Simulation summary

* K$_{2}$NiO$_{2}$ (space group No. 139): r2SCAN+U average K Bader charge 0.83 e, average Ni Bader charge 0.75 e, average O Bader charge -1.20 e
* Na$_{2}$MgTeS$_{4}$ (space group No. 74): r2SCAN meta-GGA average Na Bader charge 0.86 e, average Mg Bader charge 1.71 e, average Te Bader charge 1.31 e, average S Bader charge -1.18 e
* Sc8Co2In (space group Imm2): r2SCAN meta-GGA average Sc Bader charge 1.19 e, average Co Bader charge -3.39 e, average In Bader charge -2.72 e
* CaV$_{3}$(P$_{2}$O$_{7}$)$_{2}$ (space group No. 14): r2SCAN+U average Ca Bader charge 1.71 e, average V Bader charge 1.59 e, average P Bader charge 3.88 e, average O Bader charge -1.57 e